Computed values

Formula & Space group & Case & Theory & Remark & Result & experimental value \\
\hline
trigonal SbAsTe3 & P31c, No. 159 & - & r2SCAN+rVV10 & - & ΔE_f -0.04 eV atom⁻¹ & - \\
MnInReO7 & P-3 & - & r2SCAN+U+rVV10 & - & mean atomic volume 12.9 Å^3/atom & - \\
BaTi6Ta3C6O6 & C2/m & - & r²SCAN & - & ΔE_f -1.96 eV atom⁻¹ & - \\
monoclinic Rb3TlCu2Nb2O2Te6 & P2_1, No. 4 & substitutional antimony on the tellurium site & the study of a defect (r2SCAN, against HSE06's band edges, with one trapped carrier's self-interaction removed) & - & formation energy of the dopant with the Fermi level at midgap 1.35 eV & - \\
orthorhombic potassium metasilicate (K2SiO3) & Cmce, No. 64 & - & r²SCAN & - & ΔE_f -2.54 eV atom⁻¹ & K2SiO3 (orthorhombic): formation enthalpy -1589.9 kJ/mol (298 K) \\
ZrSn3O8 & Cmmm & - & r²SCAN & - & total magnetic moment per atom 0.00 μ_B/atom & - \\
Cu4Te3S & I-42m & - & r2SCAN+rVV10 & - & calculated energy gap 0.00 eV & - \\
(100)-oriented orthorhombic Nb2N3 surface & Pnma, No. 62 & - & LDA & - & E_surf 2.17 J m⁻² & - \\
monoclinic GeTa2O6 & C2/c, No. 15 & - & HSE06 & - & calculated energy gap 3.34 eV & - \\
tetragonal PZT 75/25 (Pb4Zr3TiO12) & I4mm, No. 107 & (001) face & r²SCAN & - & E_surf 0.70 J m⁻² & - \\
monoclinic Rb2CuZn2Ga2AlS8 & Cc, No. 9 & - & r²SCAN & - & total magnetic moment per atom 0.00 μ_B/atom & - \\
triclinic Hg10Zn6BeTcO18 & P1, No. 1 & - & r²SCAN & the magnetic order is undecided & largest atom-resolved magnetic moment 1.67 μ_B; magnetisation μ_0M 0.06 T; energy gain of the FM state over the most stable alternative spin configuration -1 meV per magnetic atom & - \\
RbAg2VSe3S & C2 & - & G0W0 from r2SCAN (with r2SCAN's spin-orbit coupling added) & - & calculated minimum direct band gap (G0W0+SOC) 1.84 eV; calculated difference between the direct and fundamental band gaps (G0W0+SOC) 0.20 eV & - \\
CoAlO3 & R-3 & - & DD-r2SCANH & - & smallest vertical gap relative to the band gap E_g, both from DD-r2SCANH 0.00 eV & - \\
(021)-oriented orthorhombic Nb3Co2NiSi3 surface & Pnma, No. 62 & - & r²SCAN & - & WF 3.90 eV & - \\
(101)-oriented orthorhombic CsMgBi surface & Pnma, No. 62 & - & r2SCAN+rVV10 & - & E_surf 0.28 J m⁻² & - \\
monoclinic CaLa2SnO6 & P2_1/c, No. 14 & - & r2SCAN+rVV10 & - & ΔE_f -3.20 eV atom⁻¹ & - \\
trigonal Sc4In2N3 & P-3m1, No. 164 & - & r2SCAN, with faces that a learned potential relaxed and DFT didn't & - & 5 nm particle formation energy from slabs optimized with a machine learning potential rather than DFT -1.400 eV atom⁻¹ & - \\
triclinic Ba8Mo8O31(O2) & P1, No. 1 & - & HSE06 & - & calculated minimum direct band gap 4.94 eV; calculated band gap with SOC 4.86 eV & - \\
monoclinic La2Y5Hf6N15 & Cm, No. 8 & - & r²SCAN & - & calculated energy gap 0.73 eV & - \\
CsGdF4 & Pmma & - & r²SCAN & the magnetic order is undecided & total magnetic moment per atom 1.17 μ_B/atom & - \\
triclinic LiCu15B16OSe31 & P1, No. 1 & - & r2SCANh & - & calculated energy gap 2.33 eV & - \\
CaMg2N2 & P-3m1 & - & r²SCAN & - & density ρ 2.96 g cm⁻³; energy relative to competing phases -48 meV/atom; cohesion energy 4.00 eV atom⁻¹ & - \\
tetragonal ordered Mg0.5Cd0.5S & P-4m2, No. 115 & - & r²SCAN & - & total magnetic moment per atom 0.00 μ_B/atom & - \\